Simulation summary

* La2Pt2Zn15 [R-3m, #166]: r2SCAN atomic volume 16.4 Å³ per atom
* P3SiZr2 [P-4m2, #115]: r2SCAN atomic volume 16.9 Å³ per atom
* BiLa3Se2 [P-3m1, #164]: r2SCAN+rVV10 atomic volume 30.7 Å³ per atom
* HfSbSe4 [C2/m, #12]: r2SCAN+rVV10 atomic volume 26.3 Å³ per atom
* CrRh8 [I4/mmm]: r2SCAN atomic volume 13.7 Å³ per atom
* La6ScZn5 [Cmmm, #65]: r2SCAN atomic volume 27.0 Å³ per atom
* Ce2Cu4LaSi4 [Immm, #71]: r2SCAN atomic volume 18.9 Å³ per atom
* F9K3Li2Pt [P-3m1, #164]: r2SCAN atomic volume 13.6 Å³ per atom
* CrGeLaO5 [Pbam, #55]: r2SCAN+U atomic volume 12.0 Å³ per atom
* Cl6HfKNa [P-31c, #163]: r2SCAN+rVV10 atomic volume 28.8 Å³ per atom
* Rb2NdTbS4 [P2/m]: r2SCAN+rVV10 atomic volume 28.1 Å³ per atom
* YMg3Cu [Cmmm]: r2SCAN atomic volume 21.8 Å³ per atom